First-principles data

An Y-on-Ba substitution in BaRh3Ge2 (space group P6/mmm) (site fraction 1/6) was studied in optB88-vdW, where its N(E) within ~0.4 eV of E_F equals 0.408 states/eV per atom. Within mBEEF, a Mg-on-Si substitution in A15 Nb3Si (site fraction 1/8) is found to have a N(E) within ~0.4 eV of E_F of 1.055 states/eV per atom. Al substituting for B in Mg2B (space group P-3m1) (1 in 18) was studied in hybrid DFT (HSE06), where its N(E) within ~0.4 eV of E_F equals 0.259 states/eV per atom. C15 TiCo2 was studied in r2SCAN+SOC, where its N(E) within ~0.4 eV of E_F equals 1.324 states/eV per atom.